Calculated properties

crystal & case & functional & remark & nuclear quadrupole coupling constant C_Q of ²H [MHz] & quadrupole asymmetry parameter η \\
\hline
a-InGaO (In:Ga = 3:1) & H atom (neighbours Ga at 1.57 Å (which has 3 O); nearest O at 2.71 and 2.86 Å) at an O vacancy holding one H (charge +1; as H on metal; the missing O was bonded to 2 In and 1 Ga; nearest metals Ga at 1.8 Å, In at 2.6 Å, In at 2.6 Å, Ga at 2.9 Å and In at 3.6 Å) & LAK on r2SCAN geometries & such values missed their lab check, which had only other elements; a learned potential made the glass & 0.075 & 0.14 \\
a-InGaZnO$_4$ cooled at a rate of 3 × 10¹² K/s & H atom (neighbours Ga at 1.63 Å (which has 3 O), In at 2.13 Å (5 O); nearest O at 2.55 and 2.68 Å) at interstitial H (charge -1; as H on metal; nearest metals Ga at 1.6 Å, In at 2.1 Å, Zn at 2.6 Å, Zn at 3.2 Å and Zn at 3.3 Å) & LAK on r2SCAN geometries & such values missed their lab check, which had only other elements; a learned potential made the glass; usually not the lowest form at this charge; includes a lasting rearrangement of the glass & 0.058 & 0.42 \\
a-In–Ga–Zn–O with cation ratio In:Ga:Zn = 4:1:1 & H atom (neighbours In at 1.86 Å (which has 4 O), In at 2.21 Å (5 O), In at 2.26 Å (4 O); nearest O at 2.46 and 2.70 Å) at an O vacancy holding two H (charge +2; as one H on metal and a hydroxyl; the missing O was bonded to 4 In; nearest metals In at 2.1 Å, In at 2.2 Å, In at 2.3 Å, In at 2.7 Å and In at 3.6 Å) & HSE06 on r2SCAN geometries & such values missed their lab check, which had only other elements; a learned potential made the glass; includes a lasting rearrangement of the glass & 0.036 & 0.52 \\
a-In–Ga–Zn–O with cation ratio In:Ga:Zn = 2:1:1 & H atom (of a hydroxyl; nearest O at 0.973 and 2.35 Å; its O has Ga at 1.94 Å (which has 4 O), Zn at 2.19 Å (5 O), Zn at 2.31 Å (4 O)) at interstitial H (charge +1; as a hydroxyl; nearest metals Zn at 2.4 Å, Ga at 2.5 Å, In at 2.7 Å, Zn at 2.8 Å and Ga at 3.1 Å) & HSE06 on r2SCAN geometries & such values missed their lab check, which had only other elements; a learned potential made the glass & 0.279 & 0.03 \\
amorphous In-Ga-Zn oxide (In:Ga:Zn = 2:2:1) & H atom (neighbours Ga at 1.58 Å (which has 4 O); nearest O at 2.68 and 2.75 Å) at interstitial H (charge -1; as H on metal; nearest metals Ga at 1.6 Å, In at 2.7 Å, Zn at 2.8 Å, In at 3.1 Å and Ga at 3.5 Å) & r²SCAN & such values missed their lab check, which had only other elements; a learned potential made the glass; usually not the lowest form at this charge; includes a lasting rearrangement of the glass & 0.067 & 0.04 \\
amorphous In-Ga-Zn oxide (In:Ga:Zn = 1:2:1) & H atom (of a hydroxyl; nearest O at 0.969 and 2.30 Å; its O has Ga at 2.05 Å (which has 5 O), In at 2.15 Å (3 O)) at interstitial H (charge -1; as a hydroxyl; nearest metals Ga at 2.4 Å, In at 2.5 Å, Ga at 3.0 Å, In at 3.3 Å and Ga at 3.3 Å) & LAK on r2SCAN geometries & such values missed their lab check, which had only other elements; a learned potential made the glass; metals trap two of the electrons, and in HSE06 such forms are almost never as stable as charge +1; includes a lasting rearrangement of the glass & 0.292 & 0.06 \\
amorphous Ga2O3 & H atom (neighbours Ga at 1.56 Å (which has 3 O); nearest O at 2.75 and 2.79 Å) at an O vacancy holding one H (charge +1; as H on metal; the missing O was bonded to 3 Ga; nearest metals Ga at 1.9 Å, Ga at 2.2 Å, Ga at 2.3 Å, Ga at 3.3 Å and Ga at 3.7 Å) & LAK on r2SCAN geometries & such values missed their lab check, which had only other elements; a learned potential made the glass & 0.085 & 0.07 \\
a-In–Ga–Zn–O with cation ratio In:Ga:Zn = 4:2:3 & H atom (neighbours In at 1.89 Å (which has 4 O), In at 2.00 Å (5 O); nearest O at 2.77 and 2.77 Å) at an O vacancy holding one H (charge +1; as H on metal; the missing O was bonded to 2 In and 2 Zn; nearest metals In at 2.0 Å, Zn at 2.2 Å, In at 2.3 Å, Zn at 2.6 Å and In at 3.4 Å) & LAK on r2SCAN geometries & such values missed their lab check, which had only other elements; a learned potential made the glass & 0.036 & 0.86 \\
a-In–Ga–Zn–O with cation ratio In:Ga:Zn = 1:3:2 & H atom (neighbours Ga at 1.58 Å (which has 3 O); nearest O at 2.44 and 2.53 Å) at an O vacancy holding two H (charge 0; as two H on metals; the missing O was bonded to 2 Ga and 1 Zn; nearest metals Ga at 1.7 Å, Zn at 2.0 Å, Ga at 2.0 Å, Ga at 3.1 Å and In at 3.4 Å) & LAK on r2SCAN geometries & such values missed their lab check, which had only other elements; a learned potential made the glass & 0.074 & 0.20 \\
a-InZnO (In:Zn = 1:1) & H atom (neighbours In at 1.80 Å (which has 4 O), In at 2.10 Å (5 O); nearest O at 2.54 and 2.78 Å) at an O vacancy holding two H (charge 0; as two H on metals; the missing O was bonded to 2 In and 1 Zn; nearest metals Zn at 1.9 Å, In at 2.0 Å, In at 2.1 Å, In at 3.1 Å and In at 3.4 Å) & LAK on r2SCAN geometries & such values missed their lab check, which had only other elements; a learned potential made the glass; includes a lasting rearrangement of the glass & 0.066 & 0.07 \\
amorphous In$_2$O$_3$ (a-In$_2$O$_3$) & H atom (neighbours In at 1.83 Å (which has 4 O), In at 2.23 Å (5 O); nearest O at 2.67 and 2.70 Å) at interstitial H (charge -1; as H on metal; nearest metals In at 1.8 Å, In at 2.2 Å, In at 2.8 Å, In at 3.4 Å and In at 3.5 Å) & LAK on r2SCAN geometries & such values missed their lab check, which had only other elements; a learned potential made the glass; usually not the lowest form at this charge & 0.038 & 0.41 \\
a-InZnO (In:Zn = 1:3) & H atom (of a hydroxyl; nearest O at 0.976 and 2.73 Å; its O has Zn at 1.96 Å (which has 4 O), In at 2.08 Å (5 O)) at interstitial H (charge -1; as a hydroxyl; nearest metals Zn at 2.4 Å, Zn at 2.4 Å, In at 2.5 Å, In at 2.6 Å and Zn at 3.4 Å) & LAK on r2SCAN geometries & such values missed their lab check, which had only other elements; a learned potential made the glass; it may ionize in a larger cell; metals trap two of the electrons, and in HSE06 such forms are almost never as stable as charge +1 & 0.266 & 0.09 \\
a-InZnO (In:Zn = 1:5) & H atom (of a hydroxyl; nearest O at 0.983 and 2.01 Å; its O has Zn at 2.00 Å (which has 4 O), Zn at 2.07 Å (4 O), In at 2.22 Å (5 O)) at an O vacancy holding two H (charge +2; as one H on metal and a hydroxyl; the missing O was bonded to 1 In and 3 Zn; nearest metals Zn at 1.9 Å, Zn at 2.2 Å, In at 2.3 Å, Zn at 2.8 Å and Zn at 3.1 Å) & HSE06 on r2SCAN geometries & such values missed their lab check, which had only other elements; a learned potential made the glass & 0.242 & 0.06 \\
a-In–Ga–Zn–O with cation ratio In:Ga:Zn = 3:2:1 & H atom (neighbours In at 1.80 Å (which has 5 O), In at 2.36 Å (6 O); nearest O at 2.55 and 2.57 Å) at an O vacancy holding one H (charge +1; as H on metal; the missing O was bonded to 2 In and 2 Ga; nearest metals In at 2.0 Å, Ga at 2.3 Å, In at 2.3 Å, Ga at 2.4 Å and In at 2.9 Å) & HSE06 on r2SCAN geometries & such values missed their lab check, which had only other elements; a learned potential made the glass & 0.052 & 0.15 \\